First-principles data

| formula | case | functional | remark | result |
|---|---|---|---|---|
| β-Ga2O3 (space group C2/m) doped with 9.5×10²⁰ cm⁻³ F substituting for 1.67% of the O | r2SCAN cell dimensions of the dopant-free crystal, periodic neutral dopants, site 3-fold coordinated by Ga (1 of these tetrahedral), local point group m, spin-orbit effects excluded | HSE06 on r²SCAN geometries | not checked against measurements; another form is close in energy, and other methods may prefer it | Fermi level above the conduction band edge (undoped host with as many electrons in rigid bands) 1.044 eV; density of states at the Fermi level (undoped host with as many electrons in rigid bands) 1.7e+21 per eV per cm³ |
| InGaZnO4:F (R3m) at a doping concentration of 7.7×10²⁰ cm⁻³ (1.56% of O replaced) | crystal with Ga and Zn in separate layers, periodic array of neutral dopants, site beside 1 Ga and 3 Zn, at the undoped r2SCAN lattice, site symmetry 3m, no spin-orbit coupling | r²SCAN | not checked against measurements; another form is close in energy, and other methods may prefer it | Fermi level above the conduction band edge 0.995 eV |
| heavily zirconium-doped ZnO (P63mc, 2.78% of the zinc replaced, 1.2×10²¹ dopant atoms/cm³) | periodic dopants in charge state q = 0, undoped lattice parameters from r2SCAN, w/o SOC | TASK on r²SCAN geometries | not checked against measurements | Fermi level above the conduction band edge 1.587 eV |
| heavily bismuth-doped 3C-SiC (F-43m, doping concentration 1.8×10²¹ cm⁻³, 3.7% C-site substitution) | periodic dopants in charge state q = 0, undoped lattice parameters from r2SCAN, w/o SOC | LAK on r²SCAN geometries | not checked against measurements | Fermi level above the conduction band edge (undoped host with as many electrons in rigid bands) 0.694 eV; density of states at the Fermi level (undoped host with as many electrons in rigid bands) 4.4e+21 per eV per cm³ |
| P-substituted 4H-SiC (P63mc, 2.78% of Si atoms replaced, dopant density 1.3×10²¹ cm⁻³) | neutral dopants periodically arranged on quasi-cubic sites (4 C neighbors, symmetry 3m), undoped lattice constants from r2SCAN, SOC omitted | HSE06 on r²SCAN geometries | not checked against measurements; another form is close in energy, and other methods may prefer it | Fermi level above the conduction band edge (undoped host with as many electrons in jellium) 0.384 eV |
| F-43m 3C-SiC with 1.56% N occupancy of the C site (7.6×10²⁰ cm⁻³) | periodic dopants in charge state q = 0, undoped lattice parameters from r2SCAN, w/o SOC | r²SCAN | not checked against measurements | Fermi level above the conduction band edge (undoped host with as many electrons in jellium) 0.422 eV |
| Sb-substituted 4H-SiC (P63mc, 2.78% of C atoms replaced, dopant density 1.3×10²¹ cm⁻³) | periodic supercell, dopant charge state q = 0, h site next to 4 Si, undoped r2SCAN cell parameters, site point group 3m, SOC not included | r²SCAN | not checked against measurements; another form is close in energy, and other methods may prefer it | Fermi level above the conduction band edge (undoped host with as many electrons in rigid bands) 0.378 eV; density of states at the Fermi level (undoped host with as many electrons in rigid bands) 7.7e+21 per eV per cm³ |
| SiGe (F-43m) with Sb on 0.926% of the Ge sites (2.2×10²⁰ cm⁻³) | ordered alloy, periodic array of neutral dopants, at the undoped r2SCAN lattice, no spin-orbit coupling | LAK on r²SCAN geometries | not checked against measurements | Fermi level above the conduction band edge (undoped host with as many electrons in jellium) 0.103 eV |